Simulation summary

According to r2SCAN meta-GGA, the point defect N_Ge in diamond-cubic Ge [Fd-3m] (-1 charge state, lattice parameters fixed at experimental values) has a q_Bader(Ge) averaged over 3 atoms 1.9 Å from the defect center of 0.51 e, a Q_Ge (Bader, single atom at r = 3.1 Å from the defect centre) of 0.01 e, a q_Bader(Ge) averaged over 2 atoms 3.3 Å from the defect center of -0.01 e, a Q_Ge (Bader, single atom at r = 3.4 Å from the defect centre) of -0.01 e, a q_Bader(Ge) averaged over 6 atoms 3.9 Å from the defect center of -0.01 e and a q_Bader(Ge) averaged over 2 atoms 4.0 Å from the defect center of -0.01 e. According to r2SCAN meta-GGA, the point defect Ta_Si in zincblende SiGe [F-43m] (an ordered alloy, charge +1, atom: Ge with 3 Si at 2.46 to 3.11 Å, 1 Ta at 2.64 Å and 1 Ge at 2.75 Å, 1.7 Å from the defect) (remark: leaves out electrons in basins with no nucleus) has a ground-state partial charge on germanium from Bader analysis of -0.12 e and a defect-induced change in the Bader charge on germanium of 0.23 e.